At the DFT-HSE06 level, monoclinic Gd₂Si₂O₇ in C2/m shows a calculated energy band gap of 6.29 eV.